Calculated properties

[DFT-r2SCAN] CaNi2InZn2 (P-3m1): density of states within about 0.2 eV of the Fermi level = 0.384 states/eV per atom
[DFT-PBEsol] Sc2PdAl3 intermetallic (R-3m): density of states within about 0.2 eV of the Fermi level = 0.735 states/eV per atom, shear modulus (Hill average) = 69.28 GPa, Young's modulus (Hill average) = 171.4 GPa, elastic constant C11 = 197.2 GPa, elastic constant C12 = 59.15 GPa, elastic constant C13 = 60.92 GPa